## a-InGaZnO₄, O atom (bonded to 1 In, 2 Ga and 1 Zn; 3.17 Å from the defect) at an O vacancy holding one H (charge -1; as H on metal; the missing O was bonded to 1 In, 1 Ga and 2 Zn; nearest metals Ga at 1.7 Å, Zn at 2.0 Å, Zn at 2.4 Å, In at 3.1 Å and Ga at 3.2 Å)
HSE06 on r2SCAN geometries results
remark: such values missed their lab check; a learned potential made the glass; it may ionize in a larger cell; metals trap two of the electrons, and in HSE06 such forms are almost never as stable as charge +1
C_Q(¹⁷O): -2.38 MHz